{"compound": "anatase-type ZrO2", "space_group": "I41/amd", "method": "DFT-HSE06", "E_form [eV/atom]": -3.58, "experimental value": "ZrO2 (phase not stated): formation enthalpy -1097 kJ/mol (298 K)"}
{"compound": "AcAu3Ga2", "space_group": "Pnma", "method": "DFT-r2SCAN", "E_form [eV/atom]": -0.64}
{"compound": "Zr₄AlN₂", "space_group": "Cmcm, orthorhombic", "method": "DFT-r2SCAN", "E_form [eV/atom]": -1.29}
{"compound": "Tl₂SeBr₄Cl₂", "space_group": "I4/mmm, tetragonal", "method": "HSEsol", "E_form [eV/atom]": -0.56}
{"compound": "Si₂BP", "space_group": "I4̄2d, tetragonal", "method": "DFT-r2SCAN", "E_form [eV/atom]": -0.20}
{"compound": "h-ditungsten trinitride", "method": "vdW-DF-cx", "E_form [eV/atom]": -0.27}
{"compound": "Bi₃O₂S₃", "space_group": "I4/mmm, tetragonal", "method": "HSEsol", "E_form [eV/atom]": -0.72}
{"compound": "Ni₃InSnSe₂", "space_group": "R3̄m, rhombohedral", "method": "r²SCAN+rVV10", "E_form [eV/atom]": -0.35}
{"compound": "Cd3ZnS4", "space_group": "Pmn21", "method": "r²SCAN+rVV10", "E_form [eV/atom]": -0.83}
{"compound": "SrPdTeO₆", "space_group": "P312, trigonal", "method": "r²SCAN+rVV10", "E_form [eV/atom]": -1.57}
{"compound": "Cu₂AlBS₄", "space_group": "I4̄, tetragonal", "method": "DFT-HSE06", "E_form [eV/atom]": -0.71}
{"compound": "Mn₃Os₁₃", "space_group": "Amm2, orthorhombic", "method": "DFT-r2SCAN", "E_form [eV/atom]": 0.10}
{"compound": "Rb₂VO₃", "space_group": "Cmce, orthorhombic", "method": "r²SCAN+U", "E_form [eV/atom]": -2.22}
{"compound": "Zr₂Rh₃Pd₃", "space_group": "Pmmm, orthorhombic", "method": "DFT-r2SCAN", "E_form [eV/atom]": -0.76}
{"compound": "CuMg14HgO16", "space_group": "Pmmm", "method": "r²SCAN+U", "E_form [eV/atom]": -2.68}
{"compound": "NbMo5", "space_group": "Cmmm", "method": "DFT-r2SCAN", "E_form [eV/atom]": -0.06}
{"compound": "MnIn₂F₆", "space_group": "Imma, orthorhombic", "method": "HSE06+D3", "E_form [eV/atom]": -2.52}
{"compound": "Hg₂ZnTe₂S", "space_group": "Cmc2₁, orthorhombic", "method": "r²SCAN+rVV10", "E_form [eV/atom]": -0.34}
{"compound": "zinc telluride (ZnTe)", "space_group": "F4̄3m, cubic", "method": "DFT-r2SCAN", "E_form [eV/atom]": -0.57, "experimental value": "formation enthalpy -120 kJ/mol (zincblende (B3), 298 K)"}
{"compound": "MoOs₃", "space_group": "P6₃/mmc, hexagonal", "method": "DFT-r2SCAN", "E_form [eV/atom]": -0.05}
{"compound": "Li4Sn3", "space_group": "Immm", "method": "DFT-r2SCAN", "E_form [eV/atom]": -0.35}
{"compound": "Y₄AsTe₃", "space_group": "Cmmm, orthorhombic", "method": "r²SCAN+rVV10", "E_form [eV/atom]": -1.67}
{"compound": "Sr₂RhGa", "space_group": "R3m, rhombohedral", "method": "rev-vdW-DF2", "E_form [eV/atom]": -0.48}
{"compound": "BaSO4", "space_group": "Pnma", "method": "DFT-r2SCAN", "E_form [eV/atom]": -2.45, "experimental value": "formation enthalpy -1473.2 kJ/mol (298 K)"}
{"compound": "Ba4Nb2O9", "space_group": "P321", "method": "DFT-r2SCAN", "E_form [eV/atom]": -3.17}
{"compound": "Hf4ZrC5", "space_group": "I4/m", "method": "r²SCAN+rVV10", "E_form [eV/atom]": -1.11}
{"compound": "SrZnBi2", "space_group": "I4/mmm", "method": "DFT-r2SCAN", "E_form [eV/atom]": -0.54}
{"compound": "NbFeB", "space_group": "P6̄2m, hexagonal", "method": "DFT-r2SCAN", "E_form [eV/atom]": -0.51}
{"compound": "strontium hexafluorogermanate (SrGeF₆)", "space_group": "R3̄, rhombohedral", "method": "r²SCAN+rVV10", "E_form [eV/atom]": -3.34}
{"compound": "Pb3P4O13", "space_group": "P-1", "method": "HSE06+D3", "E_form [eV/atom]": -2.09}
{"compound": "MgFe2PdO6", "space_group": "R3", "method": "DFT-HSE06", "E_form [eV/atom]": -1.50}
{"compound": "Cr5Se6S2", "space_group": "C2/m", "method": "DFT-r2SCAN", "E_form [eV/atom]": -0.84}